PBEsol+U gives Hf$_{2}$SiGeO$_{8}$ (I-4m2) a CBM effective mass of 0.55 m0.

EV93 gives AlGa3S4Cl4 (Cm) a CBM effective mass of 0.55 m0.

HSE predicts that MgB$_{2}$GeO$_{6}$ (R-3) (+1.5% shear strain between [1-100] and [0001]) has a CBM effective mass of 1.02 m0.

r²SCAN gives MgNb$_{2}$S$_{4}$ (Pnnm) (remark: doubtful) a CBM effective mass of 0.59 m0.

GGA-PBEsol predicts that BSiAsN$_{4}$ (R3) (remark: doubtful) has a CBM effective mass of 0.92 m0.

GGA-PBEsol gives ZnS (P6$_{3}$mc) a CBM effective mass of 0.17 m0. Measurements on ZnS (hexagonal (C6v)) find an electron mass of 0.28 m_e (single crystal).

GGA-PBEsol predicts that monoclinic Ga$_{2}$S$_{3}$ has a CBM effective mass of 0.22 m0.

vdW-DF3-opt1 gives LiIrSi2O6 (R3) a CBM effective mass of 0.69 m0.

r2SCAN+D3(BJ) predicts that C6H6Br2N2O (P-1) (on the lattice of C6H6I2N2O) (remark: doubtful) has a CBM effective mass of 3.18 m0.

GGA-PBEsol predicts that Li2HgSiSe4 (Aem2) has a CBM effective mass of 0.23 m0.

r²SCAN gives Hf$_{2}$ZrSn$_{2}$S$_{10}$ (P-3m1) a CBM effective mass of 0.75 m0.

r2SCAN+D3(BJ) gives C$_{22}$H$_{32}$Te$_{4}$ (P-1) a CBM effective mass of 2.35 m0.

mTASK predicts that Cs2SnCl2At2 (I4/mmm) (at 2 GPa) has a CBM effective mass of 0.28 m0.

r²SCAN gives Pb$_{2}$Zn$_{3}$Se$_{3}$Te$_{2}$ (R3m) (at 1 GPa) a CBM effective mass of 0.65 m0.

AM05 gives Ba$_{4}$PbBr$_{10}$ (I4/m) a CBM effective mass of 1.38 m0.

HSE predicts that Na2ScH5 (P4/mmm) has a CBM effective mass of 0.80 m0.

HSE06+D3(BJ) gives CH3BrClF (Pnma) (remark: doubtful) a CBM effective mass of 2.48 m0.

GLLB-SC predicts that BAlN$_{2}$ (Pca2$_{1}$) has a CBM effective mass of 0.57 m0.

EV93 gives AgSO3 (P21/m) a CBM effective mass of 1.19 m0.

r2SCAN+rVV10 gives Co$_{2}$ClI$_{5}$ (Amm2) a CBM effective mass of 0.64 m0.

HSE06+D3 gives Ba$_{2}$SOCl$_{2}$ (C2) (on the lattice of Ca2SOCl2) a CBM effective mass of 0.84 m0.

HSE06+D3 gives C$_{6}$H$_{7}$FO$_{3}$ (P1) (at 4 GPa) a CBM effective mass of 1.86 m0.

GGA-PBEsol gives TlVN$_{2}$ (Fd-3m) a CBM effective mass of 0.22 m0.

r2SCAN+rVV10 gives Si$_{5}$H$_{10}$N$_{2}$Te$_{2}$ (C2/c) (at 6 GPa) a CBM effective mass of 0.88 m0.

rSCAN gives a 2D sheet of PbI$_{2}$ (+0.5% biaxial strain in its plane) a CBM effective mass of 0.28 m0.

HSE predicts that AuInGeSe2S2 (C2) (+1.6% uniaxial strain along [100], other dimensions held) has a CBM effective mass of 0.17 m0.

GGA-PBEsol predicts that MgAsF$_{5}$ (Immm) (remark: doubtful) has a CBM effective mass of 0.96 m0.

GGA-PBEsol predicts that LiHgSeH (R-3m) has a CBM effective mass of 0.12 m0.

SCAN gives Ga$_{2}$TeSe$_{4}$ (C2/m) a CBM effective mass of 0.39 m0.

N12 predicts that KTlI$_{2}$ (R-3m) (at 4 GPa) has a CBM effective mass of 0.36 m0.

rVV10 gives C$_{10}$H$_{8}$BrN$_{3}$O$_{2}$ (P2$_{1}$/m) (remark: doubtful) a CBM effective mass of 7.43 m0.

rVV10 gives C48H20I4 (P-1) (remark: doubtful) a CBM effective mass of 2.93 m0.